Computed values

compound; space group; case; method; remark; result
MgAlSiN₃; P2₁, #4; -; PET-MAD-S 1.6 (machine-learned potential); -; "shear modulus (Hill average) 116.0 GPa; Young's modulus (Hill average) 285.6 GPa; Poisson's ratio (Hill average) 0.231; longitudinal speed of sound in a polycrystal 10.21 km/s; transverse speed of sound in a polycrystal 6.036 km/s; elastic Debye temperature 907.6 K"
BiSb₃S₆; Pm, #6; -; rVV10; -; mean distance from the S site to its first shell of neighbours 2.861 Å
HfTiTaN₃; I4mm, #107; -; r²SCAN; -; formation energy -1.6 eV per atom
TiZrSnC; P6₃mc, #186; -; GGA-PBEsol; -; "density of states within about 0.2 eV of the Fermi level 0.440 states/eV per atom; shear modulus (Hill average) 94.16 GPa; Young's modulus (Hill average) 231.4 GPa; elastic constant C11 258.4 GPa; elastic constant C12 70.04 GPa; elastic constant C13 90.17 GPa"
In₂AlAs₃; C222₁, #20; -; HSE; -; computed band gap 1.1 eV
Si₃GeC₆; Cm, #8; -1.5% biaxial strain in the (100) plane; PET-MAD-S 1.6 (machine-learned potential); -; lowest optical phonon at the zone centre (negative if imaginary) 183.7 cm⁻¹
SnFe₃Ge₂; P6/mmm, #191; -; PET-OMat-S (machine-learned potential); -; "shear modulus (Hill average) 60.39 GPa; Young's modulus (Hill average) 151.8 GPa; elastic constant C11 188.2 GPa; elastic constant C12 82.74 GPa; elastic constant C13 43.58 GPa; elastic constant C33 221.8 GPa"
BaZnGe; Cmcm; -; SOGGA; -; density of states within about 0.4 eV of the Fermi level 0.415 states/eV per atom
AlZr₃; Pmm2, #25; -; MS1; -; formation energy -0.2 eV per atom
NaSe₂F₂; C2/m, #12; -; HSE; -; volume 19 Å³ per atom
TiV₃O₆; R3, #146; -; GGA-PBEsol; doubtful; volume 10 Å³ per atom
Ag₃In₃Te₅Se; Cm, #8; -; GGA-PBEsol; -; "mean distance from Se to its 6 nearest neighbours 2.848 Å; mean distance from Te to its 6 nearest neighbours 2.958 Å"
Cd₂Zn₂STeSe₂; Amm2, #38; -; HSE; -; volume 27 Å³ per atom
MgNiPdAl; I4/mmm, #139; -; TM; -; formation energy -0.6 eV per atom
TiNbVW; F4̄3m, #216; at 4.5 GPa; HSE; -; computed band gap 0.0 eV
MoNiGa; P-62m; -; HSE03; -; density of states within about 0.2 eV of the Fermi level 0.935 states/eV per atom
YCo2Sn; Fm-3m; -; HSE; doubtful; "shear modulus (Hill average) 49.37 GPa; Young's modulus (Hill average) 125.3 GPa; elastic constant C11 159.8 GPa; elastic constant C12 47.30 GPa; elastic constant C13 63.38 GPa; elastic constant C33 144.9 GPa"
NbWVC₃; Amm2, #38; -; MS-B86bl; -; formation energy -0.1 eV per atom
RbAlSe2; I4/mcm; -; PET-OMAD-S (machine-learned potential); -; bulk modulus 25 GPa
Cu₂HgGeS₂Te₂; C2, #5; +2% biaxial strain in the (010) plane; r²SCAN; without LO-TO splitting; highest zone-center phonon 320 cm⁻¹
HgPbSe2; P-4m2; +2% biaxial strain in the (110) plane; HSE; -; volume 35 Å³ per atom
NiAl2; P-62m; -; r²SCAN; -; computed band gap 0.0 eV
Au₂AgZn; P4/mmm, #123; at 12 GPa; r²SCAN; -; "density of states within about 0.2 eV of the Fermi level 0.246 states/eV per atom; mean Fermi velocity 12.67 10⁵ m/s"
CdZn4Se5; R3m; -; HISS; -; volume 24 Å³ per atom